PbAlO(BO3) (Pnma) / r2SCAN0 / ΔEf -2.6 eV atom⁻¹
TlBiS2 (R-3m) / revTPSS / ΔEf -0.4 eV atom⁻¹
A15 Cr3Ir / HSEsol / ΔEf 0.1 eV atom⁻¹
hexagonal Cr2GaC (P63/mmc, #194) / HSE06+D3 / ΔEf 0.0 eV atom⁻¹
monoclinic K3Nb2AsSe11 (Cc, #9) / BEEF-vdW / ΔEf -0.7 eV atom⁻¹
kesterite-type Cu2ZnGeS4 / vdW-DF2 / ΔEf -0.5 eV atom⁻¹
monoclinic Cs2ZnGe3S8 (P21/c, #14) / DFT-HSE06 (remark: it relaxed far from the starting structure) / ΔEf -0.8 eV atom⁻¹
rhombohedral ReCl3 (R-3m, #166) / DFT-r2SCAN / ΔEf -0.9 eV atom⁻¹; vs observed: formation enthalpy = -0.684 eV/atom (298 K)
C15 NbCo2 / PBE+D3 / ΔEf -0.2 eV atom⁻¹; vs observed: formation enthalpy = -13.7 kcal/mol, or -0.198 eV/atom (298 K)
ZnTe (F-43m) / r2SCANh / ΔEf -0.6 eV atom⁻¹; vs observed: formation enthalpy = -120.5 kJ/mol, or -0.6244 eV/atom (zincblende, 298 K)
hexagonal PrNi5 (P6/mmm, #191) / HSEsol / ΔEf -0.2 eV atom⁻¹; vs observed: formation enthalpy = -161 kJ/mol (298 K, aluminium solution calorimetry)
rhombohedral InF3 (R-3c, #167) / DFT-PBE / ΔEf -2.5 eV atom⁻¹; vs observed: formation enthalpy = -1189.9 kJ/mol (298 K)